Q: What does optB88-vdW//rev-vdW-DF2 give for the reaction Ru(Me-amd)2(CO)2* + O* → Ru(Me-amd)(CO)2* + CH3NC(CH3)(O)NCH3* on Ru(10-11) (Me-amd: N,N'-dimethylacetamidinate) (remark: the same calculation in rev-vdW-DF2 missed its lab check; the saddle is only one stage's, and another may be higher; DFT didn't follow the whole path)?
A: The activation energy Ea (reference: reactants adsorbed separately) is 1.80 eV.

Q: What does r²SCAN+rVV10//rev-vdW-DF2 give for the surface reaction CH₂CCH* + O* ⟶ CH₂CC* + OH* on the Mo(111) slab (remark: the same calculation in rev-vdW-DF2 missed its lab check)?
A: The activation energy Ea (reference: reactants adsorbed separately) is 1.36 eV.